First-principles data

CaAg2 (Imma), biaxially strained by -1.5% in the (010) plane by LDA -> density of states within about 0.2 eV of the Fermi level 0.371 states/eV per atom, energy relative to the unstrained cell 4.660 meV/atom, mean in-plane stress, positive in tension -2.446 GPa